Calculated properties

r²SCAN+rVV10 run on a-InGaZnO4 (6.9 OH/nm²), band of the bend of OH bonded to Al and In (the lower in wavenumber of 2 such; 2 modes per cell) at the reacting site after the step O-H* + AlMe3 → O-AlMe2* + CH4, simulation cell of 1.2 nm² (remark: one small patch, and a learned potential made the glass; the product may have lower forms; less sure, as it couples to atoms that were held) finished: share of the assigned vibration in the band = 20 %